First-principles data

HSE06 on r2SCAN+rVV10 geometries predicts that a 180° domain wall on the (100) plane of Pca2_1 Hf0.5Zr0.5O2 (with the tetragonal pattern reversed and the polar layers in register, cations ordered in planes that alternate along c, at -2% biaxial strain across the polar axis) (remark: not checked against measurements) has a domain-wall energy of 206 mJ/m² and a DW motion barrier, whole wall one step, O crossing the cation plane of 46.1 mJ/m². r2SCAN on r2SCAN+rVV10 geometries gives wurtzite Al0.500Ga0.500N, 180° domain wall, (21-30) wall plane (IDB* inversion domain boundary, kinks every 2½ unit cells, wall step by motion of these kinks, one realization of random disorder on 216 sites) (remark: not checked against measurements) a domain-wall energy of 333 mJ/m². r2SCAN meta-GGA predicts that the 180° domain wall on (100) in polar orthorhombic (Pca21) HfO2 (with the tetragonal pattern reversed and the polar layers in register, strained across the polar axis by +3% along a and 0% along b) (remark: not checked against measurements) has a domain-wall energy of 359.8 mJ/m², a DW motion barrier, whole wall one step, O crossing the cation plane of 27.5 mJ/m² and a change in polarization across the wall, with oxygen crossing the cation plane of 148.5 μC cm⁻². r2SCAN meta-GGA predicts that the 180° domain wall on (31-40) in wurtzite SiC (an IDB* with a kink every 3½ cells, whose step moves those kinks) (remark: not checked against measurements) has a domain-wall energy of 512.5 mJ/m², a barrier to domain-wall propagation by one step, whole wall moving together of 281.5 mJ/m² and a polarization change from one side of the DW to the other of 381.9 μC cm⁻². r2SCAN+rVV10 gives wurtzite Al0.583Mg0.208Zr0.208N, 180° domain wall, (11-20) wall plane ({11-20} inversion domain boundary, 240 sites, one random draw of the alloy disorder) (remark: not checked against measurements) a domain-wall energy of 221 mJ/m² and a mean DW migration barrier, planar wall, per step of 155 mJ/m². r2SCAN+rVV10 gives the 180° domain wall on (21-30) in wurtzite InN (an IDB* with a kink every 2½ cells, whose step moves those kinks) (remark: not checked against measurements; one structure has almost no gap) a domain-wall energy of 256.7 mJ/m² and a barrier to domain-wall propagation by one step, whole wall moving together of 135.2 mJ/m². HSE06 on r2SCAN+rVV10 geometries gives wurtzite Al0.917In0.083N, 180° domain wall, (10-10) wall plane (zigzag inversion domain boundary (IDB*), single random configuration of 216 sites) (remark: not checked against measurements) a domain-wall energy of 236 mJ/m² and a mean DW migration barrier, planar wall, per step of 578 mJ/m². DFT (PBEsol) gives wurtzite GaN, 180° domain wall, (31-40) wall plane (IDB* inversion domain boundary, kinks every 3½ unit cells, wall step by motion of these kinks, biaxial strain of +5% normal to the c axis) (remark: not checked against measurements) a domain-wall energy of 257.5 mJ/m², a barrier to domain-wall propagation by one step, whole wall moving together of 103.3 mJ/m² and a polarization change from one side of the DW to the other of 234.3 μC cm⁻².